Calculated properties

| crystal | case | functional | remark | isotropic hyperfine interaction with the indium-115 nucleus [MHz] | principal value of A(¹¹⁵In) with the smallest magnitude [MHz] | A_mid(¹¹⁵In) (hyperfine principal value of intermediate magnitude) [MHz] | principal ¹¹⁵In hyperfine coupling constant of greatest magnitude [MHz] |
|---|---|---|---|---|---|---|---|
| low-density non-crystalline InGaZnO4 (mass density 5.53 g/cm³) | In atom (neighbours O at 2.07, 2.09, 2.16, 2.17 and 2.21 Å; nearest metal Ga at 3.00 Å; 5.84 Å from the defect) at an O vacancy holding one H (charge 0; as H on metal; the missing O was bonded to 1 In, 1 Ga and 1 Zn; nearest metals Ga at 1.7 Å, Zn at 2.2 Å, In at 2.6 Å, Zn at 3.1 Å and Zn at 3.5 Å) | HSE06 on r²SCAN geometries | not checked against measurements; a learned potential made the glass; this method's Ga and In couplings were 30 to 70% too small in two measured radicals; the isotropic part lacks core polarization; this form is never the stable one in HSE06 | 172 | 168 | 168 | 181 |